DFT results

Sc$_{6}$InAl$_{5}$ (Immm), neutral Sc vacancy (VSc) (next to 7 Al, 1 In and 6 Sc), 24-atom cell, from the pure elements by DFT (LDA) (remark: doubtful: it includes the strain energy of another functional's geometry) -> E$_{form}$ 1.59 eV
V$_{3}$W (110) surface (Fm-3m), 10.6 Å film by LDA+SOC -> density of electronic states g(E) within roughly 0.2 eV on either side of the Fermi level 1.225 states/eV per atom
V$_{3}$WAl$_{2}$C$_{2}$ (11-20) surface (P3m1), 4.4 Å film by DFT-r2SCAN -> E$_{surf}$ 2.78 J/m^2
Cu$_{3}$AsTe$_{4}$ (Pmn2$_{1}$), Al replacing As (AlAs), 1 in 4 by PET-MAD-S 1.6 (machine-learned potential) -> substitution energy E$_{sub}$ -1.62 eV
Ga2Al3N5 (Imm2) by DFT-PBEsol -> direction-averaged hole mass m$_{h}$ (harmonic mean) 0.888 m0, VRH shear modulus G 113.7 GPa, E$_{Hill}$ 286.1 GPa, isotropic Poisson ratio (VRH) 0.258, calculated Vickers hardness (empirical relation) 17.17 GPa, speed of sound (longitudinal, polycrystalline) 8.843 km/s
double perovskite NaMgLaWO$_{6}$ (C2/m), Sr replacing Na (SrNa), 1 in 4 by DFT-PBEsol (remark: doubtful: the moment doesn't fit the electron count, so bands are partly filled on this k-mesh) -> net μ$_{spin}$ per cell 0.642 Bohr magnetons, largest atomic spin magnetic moment 0.080 Bohr magnetons
Nb$_{2}$WMo$_{8}$ (C2/m) by DFT-PBEsol -> elastic-constant Debye temperature T$_{D}$ 437.3 K
Hf$_{4}$GaAsN$_{2}$ (P-6m2), neutral Hf self-interstitial (Hf$_{\mathrm{i}}$), 32-atom cell, from the pure elements by DFT-PBEsol -> E$_{form}$ 1.87 eV